Computed values

- Hf4CN3 (P-3m1, no. 164): PBEsol formation enthalpy -1.6 eV per atom
- KCuTe (P63/mmc): PET-OMat-S+D3(BJ) (machine-learned potential) formation enthalpy -0.5 eV per atom
- Pt2Sn2TiSe10 (C2/m, no. 12): r²SCAN+D3(BJ) formation enthalpy -0.6 eV per atom
- HgTl2Br4 (C2/m, no. 12): BEEF-vdW (remark: doubtful: it includes the strain energy of another functional's geometry) formation enthalpy -0.8 eV per atom
- PdPt5S12 (C2/m, no. 12): BEEF-vdW (remark: doubtful: it includes the strain energy of another functional's geometry) formation enthalpy -0.3 eV per atom
- MnCaF6 (C2/m, no. 12): optPBE-vdW (remark: doubtful: it includes the strain energy of another functional's geometry) formation enthalpy -3.1 eV per atom
- Ni3GeSe4 (I-42m, no. 121): r2SCAN formation enthalpy -0.2 eV per atom
- VZr3S8 (R-3m, no. 166), sheet, 1-layer: LDA (remark: doubtful: it includes the strain energy of another functional's geometry) formation enthalpy -1.5 eV per atom